Calculated properties

ZrNb2C3 (Immm), neutral N interstitial, 30-atom cell, from the pure elements | PET-MAD-S 1.6 (machine-learned potential) | defect formation enthalpy ΔHf 2.79 eV
Ti3VSi2Ge2 (#47), neutral vacancy on the Ge sublattice (v_Ge), 32-atom cell | HSE | N(E) within ~0.4 eV of EF 0.478 states/eV per atom
W2Al (#164), (11-20) surface plane, 6.6 Å film | r²SCAN | N(E) within ~0.2 eV of EF 0.548 states/eV per atom
NiCu5 (#164), (10-10) surface plane, 8.7 Å film | HSE (remark: doubtful) | work function Φ 4.26 eV